Q: What does RPA@PBEsol//r2SCAN+rVV10 give for GaMe3 adsorbed on amorphous SiO2 with 4.1 OH per nm² (not dissociated, surface concentration 0.69E14 cm-2) (remark: not checked against measurements; one small patch, and a learned potential made the glass; the surface is metastable, as it has a lower form)?
A: The electronic adsorption energy ΔE_ads, exothermic negative is -0.55 eV.